DFT results

uncoated rutile-phase GeO2(110), ordered monolayer of the thiol C6H6S (R-SH → RS* + H*, R = phenyl, H* on a surface anion), 2.8 molecules per square nanometre, with 1 in the computational cell; rev-vdW-DF2 (remark: sensitive to the slab's thickness); mean number of bonds to the surface 1 per molecule; bond length from the molecule's S to the surface's Ge 2.33 Å
Nb(110) (clean surface), ordered monolayer of the phosphonic acid C6H7O3P (R-PO(OH)2 → RPO3H* + ½ H2, R = phenyl), 3.72 molecules per square nanometre, with 2 in the computational cell; rev-vdW-DF2 (remark: a ring has leant over, and binds through its carbons; a proton has passed between the heads, so the equation gives their average form); mean number of bonds to the surface 8.5 per molecule; mean bond length from the molecule's O to the surface's Nb 2.29 Å; mean bond length from the molecule's C to the surface's Nb 2.44 Å
Al(111) (clean surface), ordered monolayer of the phosphonic acid C7H9O3P (R-PO(OH)2 → RPO3H* + ½ H2, R = benzyl), 3.63 molecules per square nanometre, with 1 in the computational cell; rev-vdW-DF2; mean number of bonds to the surface 2 per molecule; mean bond length from the molecule's O to the surface's Al 1.94 Å
adsorbate-free AlN(10-10), ordered monolayer of the phosphonic acid C6H2F5O3P (R-PO(OH)2 → RPO3H* + H*, R = pentafluorophenyl, H* on a surface anion), 4.32 molecules per square nanometre, with 2 in the computational cell; rev-vdW-DF2 (remark: protons moved, so the layer isn't quite the equation's product; the molecules pull a cation off the surface, and may etch it); mean number of bonds to the surface 3 per molecule; mean bond length from the molecule's O to the surface's Al 1.84 Å
bare (-111) surface of the monoclinic polymorph of HfO2, ordered monolayer of the carboxylic acid C8H8O2 (R-COOH → RCOO* + H*, R = benzyl, H* on a surface anion), 4.58 molecules per square nanometre, with 2 in the computational cell; rev-vdW-DF2; mean number of bonds to the surface 1.5 per molecule; mean bond length from the molecule's O to the surface's Hf 2.17 Å
Ir(111) (clean surface), ordered monolayer of the phosphonic acid C7H9O3P (R-PO(OH)2 → RPO3H* + ½ H2, R = benzyl), 3.93 molecules per square nanometre, with 2 in the computational cell; rev-vdW-DF2; mean number of bonds to the surface 2 per molecule; mean bond length from the molecule's O to the surface's Ir 2.17 Å
hydroxylated alpha-Al2O3(1-102), 4.1 terminal OH nm⁻² and 4.1 bridging OH nm⁻², ordered monolayer of the silanetriol C6H8O3Si (O-H* + R-Si(OH)3 → O-Si(OH)2R* + H2O, R = phenyl), 4.11 molecules per square nanometre, with 2 in the computational cell; rev-vdW-DF2 (remark: the silanes aren't cross-linked; protons moved, so the layer isn't quite the equation's product); mean number of bonds to the surface 2 per molecule; mean bond length from the molecule's Si to the surface's O 1.64 Å; mean bond length from the molecule's O to the surface's Al 1.85 Å
Cu(100) (clean surface), ordered monolayer of C6H6O (R-OH → RO* + ½ H2, R = phenyl), 5.26 molecules per square nanometre, with 2 in the computational cell; rev-vdW-DF2; mean number of bonds to the surface 3 per molecule; mean bond length from the molecule's O to the surface's Cu 2.12 Å
adsorbate-free GaN(10-10), ordered monolayer of the phosphonic acid C2H7O3P (R-PO(OH)2 → RPO3H* + H*, R = ethyl, H* on a surface anion), 3.04 molecules per square nanometre, with 1 in the computational cell; rev-vdW-DF2 (remark: protons moved, so the layer isn't quite the equation's product); mean number of bonds to the surface 2 per molecule; mean bond length from the molecule's O to the surface's Ga 1.85 Å
bare CoSi2(111), ending in a Si-Co-Si trilayer, ordered monolayer of the phosphonic acid C6H7O3P (R-PO(OH)2 → RPO3H* + ½ H2, R = phenyl), 4.1 molecules per square nanometre, with 2 in the computational cell; rev-vdW-DF2 (remark: a proton has passed between the heads, so the equation gives their average form; includes a rearrangement of the surface); mean number of bonds to the surface 2 per molecule; mean bond length from the molecule's O to the surface's Si 1.82 Å
Ni(111) (clean surface), ordered monolayer of the thiol C6H6S (R-SH → RS* + ½ H2, R = phenyl), 3.21 molecules per square nanometre, with 1 in the computational cell; rev-vdW-DF2 (remark: a ring has leant over, and binds through its carbons); mean number of bonds to the surface 8 per molecule; mean bond length from the molecule's C to the surface's Ni 2.25 Å; mean bond length from the molecule's S to the surface's Ni 2.26 Å
bare Pt(111), ordered monolayer of the carboxylic acid C7H6O2 (R-COOH → RCOO* + ½ H2, R = phenyl), 5 molecules per nm², 2 per cell; rev-vdW-DF2; mean number of bonds to the surface 2 per molecule; mean bond length from the molecule's O to the surface's Pt 2.12 Å
Ta(110) (clean surface), ordered monolayer of the carboxylic acid C7H6O2 (R-COOH → RCOO* + ½ H2, R = phenyl), 3.72 molecules per square nanometre, with 2 in the computational cell; rev-vdW-DF2 (remark: a carboxylate has bent over, and binds through its carbon too); mean number of bonds to the surface 7.5 per molecule; mean bond length from the molecule's O to the surface's Ta 2.18 Å; mean bond length from the molecule's C to the surface's Ta 2.55 Å